C13P2 in R-3m | r²SCAN | calculated density: 3.383 g cm⁻³ | mean distance to the closest neighbouring atom: 1.561 Å | a: 5.258 Å | cell parameter along the c axis: 13.41 Å | mean distance between the C site and its first-shell neighbors: 1.930 Å
SrGeS3 in Pm-3m, no. 221 | r²SCAN | calculated density: 3.894 g cm⁻³ | mean distance to the closest neighbouring atom: 2.589 Å | a: 4.782 Å | mean distance between the germanium site and the 6 closest atoms: 2.391 Å
Fe2P-type Pd2Ge | r²SCAN | calculated density: 10.50 g cm⁻³ | mean distance to the closest neighbouring atom: 2.525 Å | a: 6.661 Å | cell parameter along the c axis: 3.525 Å | mean distance between the Pd site and its first-shell neighbors: 2.854 Å; vs measured: density = 10.69 g/cm³ (Fe2P type, X-ray density), a = 6.712, c = 3.408 Å (Fe2P type)
PbVS3 in Cmc21, spins alternating (001) planes | PBEsol | calculated density: 5.265 g cm⁻³ | mean distance to the closest neighbouring atom: 2.350 Å